crystal & space group & method & bulk modulus K [GPa] \\
\hline
ordered TiTe1.5S0.5 & Pm & r2SCAN+rVV10 & 29 \\
Er2CuGe4O12 & P-1 & r2SCAN meta-GGA & 103 \\
Ti3ZnC2 MAX phase & - & r2SCAN meta-GGA & 155 \\
Ti3NiSi3 & C2/m & r2SCAN meta-GGA & 165 \\